First-principles data

According to hybrid DFT (HSE06), orthorhombic AuCa3Na2Sb3 (Amm2) has an energy above competing phases of 9 meV/atom.